DFT results

| compound | space group | functional | remark | highest-frequency Γ mode without LO–TO splitting [cm-1] |
|---|---|---|---|---|
| PtGaAl4 | I41/amd | PET-OMat-S (machine-learned potential) | without LO-TO splitting | 349 |
| ordered Hg0.6Zn0.4Te | No. 119 | Stillinger-Weber (force field) | without LO-TO splitting | 258 |
| Sc3RhCo2 | No. 123 | GGA-PBEsol | without LO-TO splitting | 307 |
| Rh2ZnB | No. 63 | GGA-PBEsol | without LO-TO splitting | 627 |
| Pd2AuCu2 | No. 12 | EAM (force field) | without LO-TO splitting | 199 |
| Ca2LaCu | No. 99 | GGA-PBEsol | without LO-TO splitting | 163 |
| LaAg2Al2 | No. 129 | PET-MAD-S 1.6 (machine-learned potential) | without LO-TO splitting | 274 |
| HfFeIrGa | No. 216 | GGA-PBEsol | without LO-TO splitting | 224 |
| BaCuAs | P213 | PET-OMAD-S+D3(BJ) (machine-learned potential) | without LO-TO splitting | 239 |
| Pd2NiAu3Sn6 | No. 12 | GGA-PBEsol | without LO-TO splitting | 206 |
| SrMnRhGe2 | I-4m2 | GGA-PBEsol | without LO-TO splitting | 261 |
| Au2Cu3InSn6 | No. 164 | GGA-PBEsol | without LO-TO splitting | 208 |
| Ta7V6 | No. 166 | GGA-PBEsol | without LO-TO splitting | 341 |
| Ti2MoAl | P4/mmm | MACE-MPA-0 (machine-learned potential) | without LO-TO splitting | 268 |
| LaHfSbO6 | No. 149 | GGA-PBEsol | without LO-TO splitting | 650 |
| Ba2Pd6SiAs | No. 166 | PET-MAD-S 1.6 (machine-learned potential) | without LO-TO splitting | 407 |
| Ni2CuAl5 | No. 160 | MACE-MPA-0 (machine-learned potential) | without LO-TO splitting | 322 |
| MgScS2 | No. 166 | GGA-PBEsol | without LO-TO splitting | 309 |
| Fe3Al2Ge | P63/mmc | SevenNet-0 (machine-learned potential) | without LO-TO splitting | 344 |
| Mg2MnSe3 | Imm2 | PET-OMat-S+D3(BJ) (machine-learned potential) | not the ground state; without LO-TO splitting | 293 |
| Fe3Ge2 | No. 166 | GGA-PBEsol | without LO-TO splitting | 343 |
| Y3Ir2NiAl3 | No. 189 | MACE-MPA-0 (machine-learned potential) | without LO-TO splitting | 277 |
| Ba4Zn2In | No. 166 | GGA-PBEsol | without LO-TO splitting | 103 |
| Ta2WSi2 | No. 127 | MACE-MPA-0 (machine-learned potential) | without LO-TO splitting | 468 |